AgZn2Ga in No. 160 | r2SCAN | worst-axis resistivity scaling figure of merit ρ0 × λ 10.3 ×10⁻¹⁶ Ω m²
Ca3Mg7Zn2 in No. 166 | r2SCAN | worst-axis resistivity scaling figure of merit ρ0 × λ 16.6 ×10⁻¹⁶ Ω m²